First-principles data

Calculations on Co2Pd3Pt5Cu6 [P1, triclinic] with PET-OMat-S (machine-learned potential) yield an isotropic shear modulus μ (Hill approximation) of 50.05 GPa, a Young's modulus E in the Hill approximation of 137.2 GPa, a highest Γ-point phonon frequency of the simulation cell of 243.3 cm⁻¹, a Voigt-Reuss-Hill Poisson ratio ν_VRH of 0.371, a longitudinal sound speed in the polycrystalline material of 4.217 km s⁻¹ and a transverse sound velocity v_t of the polycrystalline aggregate of 1.912 km s⁻¹.